| compound | system | functional | remark | log₁₀[P/(mol m⁻¹ s⁻¹ Pa⁻¹)] (that cell, dilute gas, 25 °C) |
|---|---|---|---|---|
| a-SiCN:H with 21 at.% H (modeled as Si₄₆N₃₂C₂₆H₂₈) | one NH3 molecule, at one cell's bottleneck, in a ring of 10 Si, 6 C and 4 N atoms, centred 1.79 Å from the nearest atom of the undisturbed glass, closest contact H to N 1.85 Å | transition-state theory on r2SCAN+rVV10 | not checked against measurements; the glass is a bond-switching model; may hold only below about 10^0 Pa; for the intact gas, which may also react with the glass; uncertain by an order of magnitude or more; a real film may be far more permeable | -23.4 |